bare a-Al2O3 slab, reaction Al(CH3COO)* + CH3COOH(g) → Al(CH3COO)2* + H* (on O) at a top Al atom (originally bonded to 3 O), periodic surface cell, 1.11 nm² in area | RPBE//r²SCAN+rVV10 (remark: not checked against measurements; one patch of a glass that a learned potential made) | reaction energy of the ligand's uptake -1.98 eV